Computed values

r2SCAN+rVV10 gives HF adsorbed on hydroxylated MgO(111), with 13.1 bridging OH per nm² (intact molecule, surface coverage 1.09 nm^-2) (remark: at best metastable, as a reacted form is lower in r2SCAN+rVV10) an adsorbate net charge from Bader analysis of -0.10 e and an adsorption-induced change in vacuum level, ΔE_vac of 1.24 eV.
r2SCAN+rVV10 predicts that AlMe3 adsorbed on bare cubic TaN(100), distorted (intact molecule, surface coverage 0.65 nm^-2) (remark: the thin slab distorts; the surface is metastable, as it has a lower form) has an adsorbate net charge from Bader analysis of 0.12 e and a work function shift upon adsorption of -0.13 eV.
rev-vdW-DF2 gives CH2OH adsorbed on N/Ti-terminated TiN(100) a q_ads (Bader) of -0.57 e, an adsorption-induced work function shift Δφ for a surface area of 1.07 nm² per adsorbate of -0.06 eV and a maximum harmonic vibrational wavenumber of the adsorbate of 3657 cm⁻¹.
rev-vdW-DF2 gives NH2 adsorbed on the Mo(110) surface precovered with 1.1 × 10^14 C6H6/cm² (slab cell with a surface area of 1.75 nm²) a q_ads (Bader) of -0.53 e, an adsorbate-induced work function change of -0.15 eV and a maximum harmonic vibrational wavenumber of the adsorbate of 3396 cm⁻¹.
rev-vdW-DF2 gives cyclo[CH(O)CH2CH2CHCHCH2CH2CH] adsorbed on Ir(211) a q_ads (Bader) of -0.53 e, an adsorption-induced work function shift Δφ for a surface area of 1.09 nm² per adsorbate of -0.89 eV and a maximum harmonic vibrational wavenumber of the adsorbate of 2987 cm⁻¹.
r2SCAN+rVV10 gives MeNH2 adsorbed on amorphous HfO2 with 6.7 OH per nm² (intact molecule, surface coverage 0.84 nm^-2) (remark: one small patch, and a learned potential made the glass) an adsorbate net charge from Bader analysis of 0.06 e and an adsorption-induced change in vacuum level, ΔE_vac of -0.40 eV.
rev-vdW-DF2 predicts that cyclo[C(CH)CHCHCHCH](ads) on Rh(211) has a q_ads (Bader) of -0.36 e, an adsorption-induced work function shift Δφ for a surface area of 1.07 nm² per adsorbate of -0.69 eV and a maximum harmonic vibrational wavenumber of the adsorbate of 3132 cm⁻¹.
r2SCAN+rVV10 predicts that NO/β-Si3N4(0001) with 6.0 F nm⁻² and 6.0 NH nm⁻² (intact molecule, surface coverage 0.67 nm^-2) has an adsorbate net charge from Bader analysis of 0.01 e, an adsorption-induced change in vacuum level, ΔE_vac of -0.07 eV and an absolute value of the Hirshfeld magnetic moment on the adsorbate of 0.96 μ_B.
r2SCAN+rVV10 gives hexafluoroacetylacetone (enol) adsorbed on amorphous SiO2 with 4.1 Si-CH3 per nm² (intact molecule, surface coverage 0.69 nm^-2) (remark: one small patch, and a learned potential made the glass; at best metastable, as a reacted form is lower in r2SCAN+rVV10) an adsorbate net charge from Bader analysis of -0.04 e and an adsorption-induced change in vacuum level, ΔE_vac of 0.08 eV.
r2SCAN+rVV10 gives Hf(NMe2)4 adsorbed on a free sheet of graphene (intact molecule, surface coverage 0.77 nm^-2) an adsorbate net charge from Bader analysis of 0.01 e and a work function shift upon adsorption of -0.07 eV.
r2SCAN+rVV10 gives O3 adsorbed on bare Cu2O(111) (coverage 0.81 per nm², intact) (remark: the gap nearly closes, so it's sensitive to the cell and method; distant slab atoms move, so it may depend on the cell's size; the surface is metastable, as it has a lower form) an adsorbate net charge from Bader analysis of -0.97 e and an adsorption-induced change in vacuum level, ΔE_vac of 0.26 eV.
r2SCAN+rVV10 predicts that WCl5 on p(2×2)-O/Ru(0001), 0.25 ML O in hcp hollows (intact molecule, surface coverage 0.99 nm^-2) has an adsorbate net charge from Bader analysis of -0.39 e, a work function shift upon adsorption of 0.65 eV and an absolute value of the Hirshfeld magnetic moment on the adsorbate of 1.04 μ_B.
rev-vdW-DF2 predicts that CH3C(CH)C(CH2)CH2 adsorbed on Al-terminated RuAl(100) has a q_ads (Bader) of -1.65 e, an adsorption-induced work function shift Δφ for a surface area of 1.07 nm² per adsorbate of 0.12 eV and a maximum harmonic vibrational wavenumber of the adsorbate of 3077 cm⁻¹.
r2SCAN+rVV10 predicts that Mo(NMe2)4 adsorbed on W(110), with half a layer of O in threefold hollows (2×1) (intact molecule, surface coverage 0.88 nm^-2) has an adsorbate net charge from Bader analysis of 0.41 e, a work function shift upon adsorption of -1.88 eV and an absolute value of the Hirshfeld magnetic moment on the adsorbate of 0.87 μ_B.
rev-vdW-DF2 gives PO(ads) on Co(0001) a q_ads (Bader) of -0.22 e, an adsorption-induced work function shift Δφ for a surface area of 0.85 nm² per adsorbate of 0.80 eV and a maximum harmonic vibrational wavenumber of the adsorbate of 1193 cm⁻¹.
rev-vdW-DF2 gives TiCpCl adsorbed on Si-terminated C54-TiSi2(111) a q_ads (Bader) of 0.31 e, an adsorption-induced work function shift Δφ for a surface area of 1.36 nm² per adsorbate of -0.41 eV and a maximum harmonic vibrational wavenumber of the adsorbate of 3163 cm⁻¹.
rev-vdW-DF2 predicts that CH3C(CH)NC(CH3)O(ads) on Cu(111) has a q_ads (Bader) of -0.82 e, an adsorption-induced work function shift Δφ for a surface area of 0.9 nm² per adsorbate of -1.13 eV and a maximum harmonic vibrational wavenumber of the adsorbate of 3057 cm⁻¹.
rev-vdW-DF2 predicts that Al(CH3)(ads) on RhAl(110) with Al/Rh termination has a q_ads (Bader) of 1.07 e, an adsorption-induced work function shift Δφ for a surface area of 1.01 nm² per adsorbate of -0.30 eV and a maximum harmonic vibrational wavenumber of the adsorbate of 3017 cm⁻¹.
r2SCAN+rVV10 gives trimethyl(pyrrolidino)silane adsorbed on bare monoclinic WO3(001) (intact molecule, surface coverage 0.92 nm^-2) (remark: the gap nearly closes, so it's sensitive to the cell and method; at best metastable, as a reacted form is lower in r2SCAN+rVV10) an adsorbate net charge from Bader analysis of 0.43 e, an adsorption-induced change in vacuum level, ΔE_vac of -1.55 eV and an absolute value of the Hirshfeld magnetic moment on the adsorbate of 0.39 μ_B.
r2SCAN+rVV10 predicts that O2 on 1L h-BN, free-standing (intact molecule, surface coverage 0.74 nm^-2) has an adsorbate net charge from Bader analysis of -0.01 e, an adsorption-induced change in vacuum level, ΔE_vac of 0.00 eV and an absolute value of the Hirshfeld magnetic moment on the adsorbate of 1.98 μ_B.
r2SCAN+rVV10 gives iPrOH adsorbed on 4H-SiC(0001), with one OH on each top Si atom (intact molecule, surface coverage 1.02 nm^-2) (remark: an idealized termination) an adsorbate net charge from Bader analysis of 0.03 e and an adsorption-induced change in vacuum level, ΔE_vac of -0.24 eV.
rev-vdW-DF2 gives Mo(N(CH3)2) adsorbed on Mo/Si-terminated tetragonal MoSi2(110) a q_ads (Bader) of 0.21 e, an adsorption-induced work function shift Δφ for a surface area of 1.25 nm² per adsorbate of -0.46 eV and a maximum harmonic vibrational wavenumber of the adsorbate of 3024 cm⁻¹.
r2SCAN+rVV10 gives Sn(NMe2)4 adsorbed on amorphous InGaZnO4 with 6.9 OH per nm² (intact molecule, surface coverage 0.86 nm^-2) (remark: one small patch, and a learned potential made the glass; the surface is metastable, as it has a lower form; at best metastable, as a reacted form is lower in r2SCAN+rVV10) an adsorbate net charge from Bader analysis of 0.19 e and an adsorption-induced change in vacuum level, ΔE_vac of -0.83 eV.
r2SCAN+rVV10 predicts that hexafluorobutadiene adsorbed on hydroxylated monoclinic ZrO2(-111), with 4.5 bridging OH per nm² (intact molecule, surface coverage 0.75 nm^-2) has an adsorbate net charge from Bader analysis of -0.23 e and an adsorption-induced change in vacuum level, ΔE_vac of 0.45 eV.
r2SCAN+rVV10 gives N2O on the unpassivated (10-10) face of wurtzite ZnO (intact molecule, surface coverage 0.75 nm^-2) an adsorbate net charge from Bader analysis of 0.02 e and an adsorption-induced change in vacuum level, ΔE_vac of -0.32 eV.
rev-vdW-DF2 predicts that Al(N(CH3)2)Br* on Al/Sc-terminated Al3Sc(111) has a q_ads (Bader) of -0.42 e, an adsorption-induced work function shift Δφ for a surface area of 1.16 nm² per adsorbate of 0.07 eV and a maximum harmonic vibrational wavenumber of the adsorbate of 2976 cm⁻¹.
rev-vdW-DF2 gives SiFCH3 adsorbed on the NiSi (010) facet terminated by nickel and silicon (b axis shortest, c axis longest) a q_ads (Bader) of 0.08 e, an adsorption-induced work function shift Δφ for a surface area of 1.16 nm² per adsorbate of -0.12 eV and a maximum harmonic vibrational wavenumber of the adsorbate of 3018 cm⁻¹.
r2SCAN+rVV10 gives AlMe2Cl adsorbed on Si0.5Ge0.5(100), with OH on each dimer's Si and H on its Ge, on alternate sides of the row (intact molecule, surface coverage 0.82 nm^-2) (remark: one random arrangement of the alloy) an adsorbate net charge from Bader analysis of 0.03 e and an adsorption-induced change in vacuum level, ΔE_vac of 0.58 eV.
r2SCAN+rVV10 gives atomic O adsorbed on fluorinated α-Al2O3(1-102), with 8.2 terminal F and 8.2 bridging F per nm² (adsorbate surface density 0.82 × 10¹⁸ m⁻²) (remark: the gap nearly closes, so it's sensitive to the cell and method; the surface is metastable, as it has a lower form; a bond of the surface opens) an adsorbate net charge from Bader analysis of -1.70 e, an adsorption-induced change in vacuum level, ΔE_vac of -0.68 eV and an absolute value of the Hirshfeld magnetic moment on the adsorbate of 0.01 μ_B.
rev-vdW-DF2 gives CH3C(CH)OH(ads) on CoAl(110) with Al/Co termination a q_ads (Bader) of -0.97 e, an adsorption-induced work function shift Δφ for a surface area of 0.91 nm² per adsorbate of -0.67 eV and a maximum harmonic vibrational wavenumber of the adsorbate of 3436 cm⁻¹.
rev-vdW-DF2 gives SiH2OC(CH3)(CHC(CH3)(O)) adsorbed on Si-terminated IrSi(011) (axes b < a < c) (remark: some starts fell apart, so it may be short-lived) a q_ads (Bader) of -0.74 e, an adsorption-induced work function shift Δφ for a surface area of 1.57 nm² per adsorbate of -0.13 eV and a maximum harmonic vibrational wavenumber of the adsorbate of 3064 cm⁻¹.
rev-vdW-DF2 predicts that CH3C(O)CHC(CH2)O adsorbed on Si-terminated CoSi2(111) has a q_ads (Bader) of -1.58 e, an adsorption-induced work function shift Δφ for a surface area of 1.12 nm² per adsorbate of -1.28 eV and a maximum harmonic vibrational wavenumber of the adsorbate of 3125 cm⁻¹.